Computed values

ZnCo<sub>2</sub>Mn<sub>2</sub>Hf [Imm2, orthorhombic], SL with (m, n) = (1, 1) by r²SCAN (remark: not the ground state; doubtful: it relaxed to a cell whose proportions differ from the given one's by over 8%) -> Poisson's ratio ν<sub>H</sub> in the Hill approximation 0.276, polycrystalline P-wave velocity 4.649 km s⁻¹, transverse sound velocity v<sub>t</sub> of the polycrystalline aggregate 2.584 km s⁻¹, Debye temperature Θ<sub>D</sub> from the average sound velocity 356.8 K
HfTaCr4 [F-43m] by MACE-MPA-0 (machine-learned potential) -> Poisson's ratio ν<sub>H</sub> in the Hill approximation 0.343, polycrystalline P-wave velocity 5.271 km s⁻¹, transverse sound velocity v<sub>t</sub> of the polycrystalline aggregate 2.579 km s⁻¹, Debye temperature Θ<sub>D</sub> from the average sound velocity 353.4 K
ZnCo<sub>4</sub>Fe<sub>2</sub>Si [P4/nmm, tetragonal], SL with (m, n) = (2, 2) by r²SCAN -> Poisson's ratio ν<sub>H</sub> in the Hill approximation 0.280, polycrystalline P-wave velocity 6.523 km s⁻¹, transverse sound velocity v<sub>t</sub> of the polycrystalline aggregate 3.608 km s⁻¹, Debye temperature Θ<sub>D</sub> from the average sound velocity 537.1 K
IrNbSi [F-43m, cubic] by PET-OMat-S (machine-learned potential) -> Poisson's ratio ν<sub>H</sub> in the Hill approximation 0.304, polycrystalline P-wave velocity 5.769 km s⁻¹, transverse sound velocity v<sub>t</sub> of the polycrystalline aggregate 3.063 km s⁻¹, Debye temperature Θ<sub>D</sub> from the average sound velocity 391.9 K
Co<sub>4</sub>VLu [F-43m, cubic] by MACE-MPA-0 (machine-learned potential) -> Poisson's ratio ν<sub>H</sub> in the Hill approximation 0.397, polycrystalline P-wave velocity 3.817 km s⁻¹, transverse sound velocity v<sub>t</sub> of the polycrystalline aggregate 1.576 km s⁻¹, Debye temperature Θ<sub>D</sub> from the average sound velocity 222.8 K
cubic NbCaO<sub>3</sub> by MACE-MPA-0 (machine-learned potential) -> Poisson's ratio ν<sub>H</sub> in the Hill approximation 0.346, polycrystalline P-wave velocity 7.824 km s⁻¹, transverse sound velocity v<sub>t</sub> of the polycrystalline aggregate 3.801 km s⁻¹, Debye temperature Θ<sub>D</sub> from the average sound velocity 538.4 K
Co<sub>2</sub>LiSi [Fm-3m, cubic] by HSE -> Poisson's ratio ν<sub>H</sub> in the Hill approximation 0.204, polycrystalline P-wave velocity 7.753 km s⁻¹, transverse sound velocity v<sub>t</sub> of the polycrystalline aggregate 4.730 km s⁻¹, Debye temperature Θ<sub>D</sub> from the average sound velocity 728.2 K
HoOH [F-43m, cubic] by SOGGA11 (remark: doubtful: the cell isn't fully relaxed) -> Poisson's ratio ν<sub>H</sub> in the Hill approximation 0.126, polycrystalline P-wave velocity 4.486 km s⁻¹, transverse sound velocity v<sub>t</sub> of the polycrystalline aggregate 2.936 km s⁻¹, Debye temperature Θ<sub>D</sub> from the average sound velocity 415.5 K
In<sub>2</sub>Pt [Fm-3m, cubic] by HSE -> Poisson's ratio ν<sub>H</sub> in the Hill approximation 0.361, polycrystalline P-wave velocity 3.721 km s⁻¹, transverse sound velocity v<sub>t</sub> of the polycrystalline aggregate 1.736 km s⁻¹, Debye temperature Θ<sub>D</sub> from the average sound velocity 208.0 K
CaF2-type platinum dialuminide by GGA-PBEsol -> Poisson's ratio ν<sub>H</sub> in the Hill approximation 0.363, polycrystalline P-wave velocity 4.924 km s⁻¹, transverse sound velocity v<sub>t</sub> of the polycrystalline aggregate 2.281 km s⁻¹, Debye temperature Θ<sub>D</sub> from the average sound velocity 297.0 K
Co<sub>4</sub>FeW [F-43m, cubic] by PET-OMat-S (machine-learned potential) -> Poisson's ratio ν<sub>H</sub> in the Hill approximation 0.297, polycrystalline P-wave velocity 5.239 km s⁻¹, transverse sound velocity v<sub>t</sub> of the polycrystalline aggregate 2.814 km s⁻¹, Debye temperature Θ<sub>D</sub> from the average sound velocity 412.9 K
ordered Ta<sub>0.5</sub>Nb<sub>0.5</sub>V<sub>2</sub> [F-43m, cubic] by SevenNet-l3i5 (machine-learned potential) -> Poisson's ratio ν<sub>H</sub> in the Hill approximation 0.424, polycrystalline P-wave velocity 5.284 km s⁻¹, transverse sound velocity v<sub>t</sub> of the polycrystalline aggregate 1.922 km s⁻¹, Debye temperature Θ<sub>D</sub> from the average sound velocity 261.8 K
Ag<sub>2</sub>Zn<sub>2</sub>FeHf [Imm2, orthorhombic], SL with (m, n) = (1, 1) by r²SCAN -> Poisson's ratio ν<sub>H</sub> in the Hill approximation 0.301, polycrystalline P-wave velocity 4.434 km s⁻¹, transverse sound velocity v<sub>t</sub> of the polycrystalline aggregate 2.363 km s⁻¹, Debye temperature Θ<sub>D</sub> from the average sound velocity 311.0 K
TaNi4Zn [F-43m] by MACE-MPA-0 (machine-learned potential) -> Poisson's ratio ν<sub>H</sub> in the Hill approximation 0.309, polycrystalline P-wave velocity 5.500 km s⁻¹, transverse sound velocity v<sub>t</sub> of the polycrystalline aggregate 2.890 km s⁻¹, Debye temperature Θ<sub>D</sub> from the average sound velocity 416.5 K
nickel disilicide [Fm-3m, cubic] by r²SCAN -> Poisson's ratio ν<sub>H</sub> in the Hill approximation 0.337, polycrystalline P-wave velocity 7.048 km s⁻¹, transverse sound velocity v<sub>t</sub> of the polycrystalline aggregate 3.494 km s⁻¹, Debye temperature Θ<sub>D</sub> from the average sound velocity 496.2 K
ZnFe<sub>4</sub>Hf [F-43m, cubic] by SevenNet-l3i5 (machine-learned potential) -> Poisson's ratio ν<sub>H</sub> in the Hill approximation 0.360, polycrystalline P-wave velocity 4.837 km s⁻¹, transverse sound velocity v<sub>t</sub> of the polycrystalline aggregate 2.261 km s⁻¹, Debye temperature Θ<sub>D</sub> from the average sound velocity 323.9 K